DFT results

crystal & system & theory & Ir-F separation at the saddle point (bond formed in the reaction) [Å] & Ir-F separation at the saddle point (bond broken in the reaction) [Å] & lower bound on the magnitude of the transition-state imaginary frequency [1/cm] \\
\hline
Ir(111) with 3.9 F per nm² on its terrace & etch step *IrF4 + *F → IrF5(g) (the Ir is an adatom, and takes F from the terrace), 1.02 nm² cell & r²SCAN+rVV10 & 2.53 & 2.02 & 148 \\